Calculated properties

TiSe₂(0001) [P-3m1]/RbCl(100) [Fm-3m]; r2SCAN+rVV10 with HSE06 band edges (remark: this method failed a lab check: a barrier's change between two metals on one substrate); Schottky barrier to the conduction band: 4.62 eV; Schottky barrier to the valence band: 1.67 eV
RhTe(10-10) [P6₃/mmc]/RbAu(110) [Pm-3m]; r2SCAN+rVV10 with HSE06 band edges (remark: this method failed a lab check: a barrier's change between two metals on one substrate); Schottky barrier to the conduction band: -0.0956 eV; Schottky barrier to the valence band: 0.276 eV
Pm-3m YZn(111) on Pnma PbCl2(001); r2SCAN+rVV10 with HSE06 band edges (remark: this method failed a lab check: a barrier's change between two metals on one substrate); Schottky barrier to the conduction band: 0.847 eV; Schottky barrier to the valence band: 3.41 eV
RuB₂(001) [Pmmn]/ScVO₄(101) [I4₁/amd]; r2SCAN+rVV10 with HSE06 band edges (remark: this method failed a lab check: a barrier's change between two metals on one substrate); Schottky barrier to the conduction band: 0.367 eV; Schottky barrier to the valence band: 3.77 eV
Fm-3m DyH2(111) on Fd-3m Si(110), fit 2; r2SCAN+rVV10 with HSE06 band edges (remark: this method failed a lab check: a barrier's change between two metals on one substrate; 4f levels left out); Schottky barrier to the conduction band: 0.749 eV; Schottky barrier to the valence band: 0.367 eV
B₁₃C₂(0001) [R-3m]/BaTiO₃(100) [Amm2]; r2SCAN+rVV10 with HSE06 band edges (remark: this method failed a lab check: a barrier's change between two metals on one substrate); Schottky barrier to the conduction band: 0.115 eV; Schottky barrier to the valence band: 3.40 eV
Pt₂B(0001) [P6₃/mmc]/Si₂CN₄(100) [Aea2]; r2SCAN+rVV10 with HSE06 band edges (remark: this method failed a lab check: a barrier's change between two metals on one substrate); Schottky barrier to the conduction band: 3.62 eV; Schottky barrier to the valence band: 2.15 eV
Cr₃C₂(001) [Pnma]/BaSrTi₂O₆(110) [I4mm] [perovskite (100)]; r2SCAN+rVV10 with HSE06 band edges (remark: this method failed a lab check: a barrier's change between two metals on one substrate); Schottky barrier to the conduction band: 0.290 eV; Schottky barrier to the valence band: 3.02 eV
PdSe₂ monolayer contacted by Ir(111); r2SCAN+rVV10 with HSE06 band edges (remark: the sheet didn't stay whole; this method failed a lab check: a barrier's change between two contacts, against spectra); Schottky barrier to the conduction band: 1.08 eV; Schottky barrier to the valence band: 1.16 eV
TiN(001) on LaOBr(001) (matlockite structure); r2SCAN+rVV10 with HSE06 band edges; Schottky barrier to the conduction band: 0.434 eV
Mg(0001) [P6₃/mmc]/K₂Te(111) [Fm-3m]; r2SCAN+rVV10 with HSE06 band edges (remark: this method failed a lab check: a barrier's change between two metals on one substrate); Schottky barrier to the conduction band: 1.43 eV; Schottky barrier to the valence band: 1.35 eV
Fm-3m Al(100) on P4mm PbTiO3(210), fit 3; r2SCAN+rVV10 with HSE06 band edges (remark: this method failed a lab check: a barrier's change between two metals on one substrate); Schottky barrier to the conduction band: 0.442 eV; Schottky barrier to the valence band: 2.42 eV